Computed values

β-Hg (001) surface, t_film = 13.3 Å | DFT (PBEsol) | γ_surf: 0.38 J/m^2